Computed values

At the PBE+D3(BJ) level, WMo3Te8 (Pm) (+2% biaxial strain in the (001) plane) shows a longest W bond length in the first coordination shell of 2.923 Å and an out-of-plane strain ε<sub>⊥</sub> for the (001) orientation of -1.845 %.

At the LDA level, BaSrTe2O6 (Pm) (+3% biaxial strain in the (001) plane, other dimensions held) shows a direction-averaged in-plane stress σ<sub>ip</sub> (positive for tension) of 3.746 GPa.